First-principles data

- a-Ga-Zn-O (cation ratio Ga:Zn = 1:2), Zn atom (bonded to 4 O; 3.14 Å from the defect) at interstitial H (charge -1; as a hydroxyl; nearest metals Zn at 2.4 Å, Zn at 2.6 Å, Zn at 2.6 Å, Zn at 2.6 Å and Zn at 2.7 Å): HSE06 on r²SCAN geometries (remark: such values missed their lab check; a learned potential made the glass; metals trap two of the electrons, and in HSE06 such forms are almost never as stable as charge +1; includes a lasting rearrangement of the glass) quadrupole coupling C_Q of ⁶⁷Zn 18.9 MHz
- a-Ga-Zn-O (cation ratio Ga:Zn = 1:5), Zn atom (bonded to 5 O; to 4 O without the defect; 3.35 Å from the defect) at an O vacancy (charge +2; the missing O was bonded to 4 Zn; nearest metals Zn at 1.6 Å, Zn at 1.9 Å, Zn at 2.2 Å, Zn at 2.5 Å and Zn at 3.1 Å): HSE06 on r²SCAN geometries (remark: such values missed their lab check; a learned potential made the glass; includes a lasting rearrangement of the glass; the sign means little, as η is near 1) quadrupole coupling C_Q of ⁶⁷Zn 20.0 MHz
- a-In-Zn-O (cation ratio In:Zn = 1:5), Zn atom (with a share of the trapped electrons; neighbours O at 1.97, 2.03 and 2.10 Å; nearest metal Zn at 2.56 Å; 1.56 Å from the defect) at an O vacancy (charge 0; the missing O was bonded to 4 Zn; nearest metals Zn at 1.6 Å, Zn at 1.7 Å, Zn at 1.8 Å, Zn at 2.5 Å and In at 3.0 Å): HSE06 on r²SCAN geometries (remark: such values missed their lab check; a learned potential made the glass; it may ionize in a larger cell) quadrupole coupling C_Q of ⁶⁷Zn 14.1 MHz, field-gradient asymmetry η 0.74
- a-In-Zn-O (cation ratio In:Zn = 1:3), Zn atom (bonded to 4 O; 3.60 Å from the defect) at interstitial H (charge -1; as H on metal; nearest metals Zn at 1.6 Å, Zn at 1.7 Å, Zn at 2.7 Å, In at 2.9 Å and Zn at 3.2 Å): HSE06 on r²SCAN geometries (remark: such values missed their lab check; a learned potential made the glass; usually not the lowest form at this charge; includes a lasting rearrangement of the glass) quadrupole coupling C_Q of ⁶⁷Zn -22.8 MHz